{"formula": "Nb11Ru", "sg": "#71", "case": "-3% uniaxial strain along [010]", "xc": "PBEsol", "density of states within about 0.4 eV of the Fermi energy [states/eV per atom]": 1.067, "total energy per atom referenced to zero strain [meV/atom]": 10.72, "σ (uniaxial, tension positive) [GPa]": -6.245}